{"formula": "MnHgSe₂(112̄0) surface", "sg": "R3̄m", "case": "film thickness 10.0 Å", "xc": "HSE06 hybrid DFT", "remark": "doubtful: it includes the strain energy of another functional's geometry", "surface energy σ [J/m^2]": 0.31}
{"formula": "Pb₂CdO₂I₂", "sg": "C2/m", "case": "sheet, 1-layer-thick film", "xc": "r²SCAN+rVV10", "CBM effective mass [m_0]": 0.40}
{"formula": "TlAgMnSnBr₆", "sg": "R3", "xc": "r2SCAN meta-GGA", "formation enthalpy [eV per atom]": -0.97}
{"formula": "IrCo", "sg": "I41/amd", "case": "(001) surface, 3.7 Å film", "xc": "PBEsol+SOC", "work function φ [eV]": 5.31}